DFT results

## PdMoNbTa (space group #216)
mBEEF results
formation energy: -0.13 eV per atom

## Ga7P3As2Sb2 (space group #160), +3.6% [11-20]/[0001] shear strain
DFT (r2SCAN) results
remark: without LO-TO splitting
highest zone-center phonon frequency: 365 cm⁻¹

## Bi2RaO6 (space group #162)
PET-MAD-S 1.6 (machine-learned potential) results
shear modulus (Hill average): 37.72 GPa
Young's modulus (Hill average): 95.66 GPa
elastic constant C11: 157.1 GPa
elastic constant C12: 74.43 GPa
elastic constant C13: 35.65 GPa
elastic constant C33: 74.58 GPa

## SrBaLi2P2 (space group #164)
SevenNet-l3i5 (machine-learned potential) results
lowest optical phonon at the zone centre (negative if imaginary): 70.50 cm⁻¹

## WTiNa2N4 (space group #82)
MACE-MPA-0 (machine-learned potential) results
elastic constant C44: 40.92 GPa
highest zone-centre vibration of the computed cell: 903.0 cm⁻¹
Poisson's ratio (Hill average): 0.264
longitudinal speed of sound in a polycrystal: 4.470 km/s
transverse speed of sound in a polycrystal: 2.532 km/s
elastic Debye temperature: 339.7 K

## In3Al2N5 (space group I-4m2)
MS-PBEl results
volume: 13.6 Å³ per atom

## IrRu5MoW (space group #38)
DFT-PBEsol results
remark: without LO-TO splitting
highest zone-center phonon frequency: 241 cm⁻¹

## Mg2Zr2Al (space group I4/mmm)
MACE-MPA-0 (machine-learned potential) results
bulk modulus: 66 GPa

## CuCd2 (space group #139)
DFT (r2SCAN) results
remark: without LO-TO splitting
highest zone-center phonon frequency: 159 cm⁻¹

## pyrite-type SiN2, biaxially strained by +1.2% in the (001) plane
MACE-MPA-0 (machine-learned potential) results
volume: 7.5 Å³ per atom

## Cu2PtLa (space group #160)
PET-OMat-S (machine-learned potential) results
lowest optical phonon at the zone centre (negative if imaginary): 74.22 cm⁻¹

## PtCaGe (space group #194)
vdW-DF-cx results
remark: doubtful: it includes the strain energy of another functional's geometry
formation energy: -0.85 eV per atom

## Bi3SbTe4S2 (space group #6)
MACE-MPA-0+D3(BJ) (machine-learned potential) results
shear modulus (Hill average): 18.63 GPa
Young's modulus (Hill average): 47.25 GPa
highest zone-centre vibration of the computed cell: 223.6 cm⁻¹
energy of mixing from Bi2Te2S and Sb2Te2S in the R-3m structure: 0.900 meV/atom
Poisson's ratio (Hill average): 0.268

## CdBe3SeTe3 (space group Amm2)
PET-OMat-S+D3(BJ) (machine-learned potential) results
volume: 23.4 Å³ per atom

## Y2Pd4SnSi3 (space group Amm2)
hybrid DFT (HSE06) results
volume: 18.2 Å³ per atom

## Cu6PdRh (space group #123), with the lattice vectors of RhNiCu6
WC results
remark: doubtful
density of states within about 0.2 eV of the Fermi level: 0.668 states/eV per atom